Computed values

Calculations on Th3GeC (Pm-3m) with r2SCAN yield a magnetic moment per atom of 0.0 μB per atom.

With r²SCAN+rVV10, we obtain for triclinic Na3Ge2Cl7 (P1) a volume of 26 Å^3/atom.

With r²SCAN+rVV10, we obtain for tetragonal Cd2SbI (P-4m2) a volumetric mass density of 5.33 g cm⁻³, a decomposition energy ΔEd (compound minus competing phases) of 50 meV/atom and a cohesive energy of 1.99 eV/atom.

With r²SCAN+rVV10, we obtain for Cd5In2Te8 (I-4m2) a conduction-band density of states effective mass of 0.14 m₀, a m*e along the lightest axis of 0.14 m₀, an electron effective mass in the heaviest direction of 0.17 m₀, a vertical energy gap from the conduction band edge to the next band up of 0.16 eV, a hole density-of-states effective mass of 2.75 m₀ and a lowest hole effective mass in any crystal direction of 0.61 m₀.